Calculated properties

CH2NH* → CH2N* + H* step on the Si-terminated PtSi(011) slab (axes b < a < c) by RPBE//rev-vdW-DF2 (remark: not checked against measurements) -> reaction energy for separately adsorbed reactants and products 0.15 eV